- BaSnZr2O6 (space group Pmm2, orthorhombic), (001)-plane biaxial strain: -0.5%: DFT (r2SCAN) (remark: doubtful) hole effective mass (harmonic mean over directions) 2.140 m₀
- cobalt antimony sulfide (CoSbS) (space group P2_13, cubic), -1.5% [001] uniaxial strain, lateral dimensions fixed: DFT (PBE) (remark: doubtful) hole effective mass (harmonic mean over directions) 0.498 m₀
- scandium oxide (Sc2O3) (space group C2/m, monoclinic): rev-vdW-DF2 hole effective mass (harmonic mean over directions) 2.439 m₀
- CdSn3O4 (space group Cm): DFT (LDA) (remark: doubtful) hole effective mass (harmonic mean over directions) 1.505 m₀
- Ge3SiO8 (space group C2/m, monoclinic), uniaxial strain ε = -2.4% along [001]: DFT (r2SCAN) hole effective mass (harmonic mean over directions) 1.345 m₀, energy relative to the unstrained structure 4.039 meV/atom, stress along the uniaxial loading direction (positive for tension) -5.835 GPa
- beta-Si3N4 (space group P63/m), -0.75% uniaxial strain along [0001]: PBE+D3 hole effective mass (harmonic mean over directions) 0.999 m₀
- BaMgS2 (space group R-3m, rhombohedral): DFT (PBE) hole effective mass (harmonic mean over directions) 0.468 m₀
- ScInO3 (space group C2/m, monoclinic): DFT (PBEsol) hole effective mass (harmonic mean over directions) 2.711 m₀